Computed values

According to r2SCAN meta-GGA, an ordered alloy with Sb on 1 of 8 P sites in InP in F-43m (neutral In8P7Sb cell of symmetry F-43m, in shear on (111) along [11-2], other stresses relaxed) has a d_min(In–Sb) at peak stress (neighbor pairs of the unstrained lattice) of 2.74 Å, a length of the longest original In–Sb bond at the stress maximum of 2.81 Å, a d_min(In–P) at peak stress (neighbor pairs of the unstrained lattice) of 2.54 Å and a length of the longest original In–P bond at the stress maximum of 2.66 Å.